Computed values

LiPF6 (lithium hexafluorophosphate) [R-3], neutral Li(i), under +3% of biaxial strain in the (0001) plane (on the ordered crystal's own axes), 32-atom cell, from the pure elements
functional: GGA-PBE
energy of formation: 0.1 eV

Fe2P-type dinickel phosphide, neutral P(Ni) (11-fold site), 27-atom cell, Ni-rich
functional: GGA-PBE
remark: doubtful: it includes the strain energy of another functional's geometry
energy of formation: 4.2 eV

Ge13Si3 [Cm], neutral Li(i), 32-atom cell, Ge-rich
functional: GGA-PBE
remark: doubtful
energy of formation: 0.1 eV

Al8C3Si3 [P1], neutral Si(i), 28-atom cell, from the pure elements
functional: PW91
remark: doubtful: it includes the strain energy of another functional's geometry
energy of formation: 0.9 eV